Compound  Functional  Remark  Electron injection barrier [eV]  Hole injection barrier [eV]
NiSi2 on InGaP2(001)  r2SCAN with HSE06 band edges  this method failed a lab check: a barrier's change between two contacts on one III–V crystal; this method failed a lab check: a barrier's change between two nitrides or other such compounds on Si or Ge  1.15  0.578